crystal & space group & method & result \\
\hline
ordered Sr$_{0.25}$Ca$_{0.75}$Zn$_2$ & R3m & r2SCAN & nearest-neighbour spacing d(Zn–Zn) 2.74 Å; Ca–Zn nearest-neighbor distance 3.20 Å; Sr–Zn nearest-neighbor distance 3.27 Å \\
TlCrHfSe$_4$ & P2/m & r2SCAN+rVV10 & Cr–Se nearest-neighbor distance 2.57 Å; Hf–Se nearest-neighbor distance 2.64 Å; Tl–Se nearest-neighbor distance 3.25 Å \\
RhIrCuGa & F-43m & r2SCAN & Ir–Cu nearest-neighbor distance 2.58 Å; Rh–Cu nearest-neighbor distance 2.58 Å; Rh–Ga nearest-neighbor distance 2.58 Å \\
Mg2Ir3PtGe4 & P-4m2 & r2SCAN & Ir–Ge nearest-neighbor distance 2.41 Å; Pt–Ge nearest-neighbor distance 2.48 Å; Mg–Ir nearest-neighbor distance 3.05 Å \\